First-principles data

r²SCAN+rVV10 run on ordered Sn0.25Ge0.5Si0.25 in I-42d, (001) surface (remark: may be polar) finished: surface energy = 1.12 J/m2
DFT (r2SCAN) run on Nb2CAs MAX phase in P63/mmc, (10-11) surface finished: surface energy = 1.96 J/m2
r²SCAN+rVV10 run on SrRh3Zn2 in P6/mmm, (21-31) surface finished: surface energy = 1.76 J/m2
r²SCAN+rVV10 run on rock-salt ScAs in Fm-3m, (100) surface finished: surface energy = 0.92 J/m2
DFT (r2SCAN) run on FeCo7 in Im-3m, (211) surface finished: surface energy = 2.74 J/m2
r²SCAN+rVV10 run on lead polonide (PbPo) in Fm-3m, (111) surface finished: surface energy = 0.44 J/m2
DFT (r2SCAN) run on PdZnIn in Cmcm, (001) surface finished: surface energy = 1.08 J/m2
DFT (r2SCAN) run on Sc5Pd3 in P4/mmm, (104) surface finished: surface energy = 1.24 J/m2